Simulation summary

Task: estimate the LAK on r2SCAN geometries result for an O atom (bonded to 1 In, 1 Ga and 1 Zn; 2.64 Å from the defect) at an O vacancy (charge 0; the missing O was bonded to 2 In, 1 Ga and 1 Zn; nearest metals Ga at 2.0 Å, Zn at 2.5 Å, In at 2.6 Å, In at 2.9 Å and Zn at 3.3 Å) in low-density non-crystalline InGaZnO4 (mass density 4.75 g/cm³) (remark: such values missed their lab check; a learned potential made the glass).
Answer: oxygen-17 quadrupolar coupling C_Q 4.87 MHz